Simulation summary

- MoCl5* dissociation to MoCl4* + Cl* on O/Mo(110) with 10.7 O atoms/nm², 1.12 nm² cell: optB88-vdW//rev-vdW-DF2 (remark: the same calculation in rev-vdW-DF2 missed its lab check on clean surfaces' barriers; the layer has a lower arrangement that the search missed; the layer rearranges into a higher form than its reference, and a lower one may exist; further bonds break past the saddle) TS energy vs. gas-phase reactant -2.11 eV
- the reaction Ru(C6H6)(chd)* → Ru(cyclo[CH2CHCHCHCHCH])(C6H6)* + H* on Ru(0001) precovered with 10.1 H per nm², 1.59 nm² cell, chd: 1,3-cyclohexadiene: RPBE//rev-vdW-DF2 (remark: the search may have missed a lower arrangement of the layer; any barrier to entering the layer is left out) TS energy vs. gas-phase reactant 1.37 eV
- HCHO* dissociation to HCO* + H* on F/Ir(111) with 13.6 F atoms/nm², 1.03 nm² cell: optB88-vdW//rev-vdW-DF2 (remark: the same calculation in rev-vdW-DF2 missed its lab check on clean surfaces' barriers; any barrier to entering the layer is left out) TS energy vs. gas-phase reactant -1.08 eV
- reaction HCl* → Cl* + H* on Al-terminated θ-CuAl2(001) precovered with 5.5 Cl per nm², 1.46 nm² cell: optB88-vdW//rev-vdW-DF2 (remark: the same calculation in rev-vdW-DF2 missed its lab check on clean surfaces' barriers; any barrier to entering the layer is left out) TS energy vs. gas-phase reactant -0.04 eV
- bond cleavage in BH3* to yield BH2* and H* on Rh(111) with an acetylacetonate adlayer of 1.3 ligands nm⁻², 1.57 nm² cell, acac: acetylacetonate: optB88-vdW//rev-vdW-DF2 (remark: the same calculation in rev-vdW-DF2 missed its lab check on clean surfaces' barriers; any barrier to entering the layer is left out) TS energy vs. gas-phase reactant -2.38 eV
- H-transfer step from adsorbed CH3CH(CH3)OH to the Cu(111) surface, CH3CH(CH3)OH* → CH3CH(CH3)O* + H*: RPBE//rev-vdW-DF2 TS energy vs. gas-phase reactant 1.51 eV
- the reaction SiH3OC(CH3)(CHC(CH3)(O))* → SiH2OC(CH3)(CHC(CH3)(O))* + H* on Si-terminated NiSi2(111): optB88-vdW//rev-vdW-DF2 (remark: the same calculation in rev-vdW-DF2 missed its lab check) TS energy vs. gas-phase reactant -1.10 eV
- the reaction AlH(CH3)2* → Al(CH3)2* + H* on Al/Ni-terminated NiAl(110) precovered with 8.5 CO per nm², 0.94 nm² cell: optB88-vdW//rev-vdW-DF2 (remark: the same calculation in rev-vdW-DF2 missed its lab check on clean surfaces' barriers; any barrier to entering the layer is left out) TS energy vs. gas-phase reactant -0.75 eV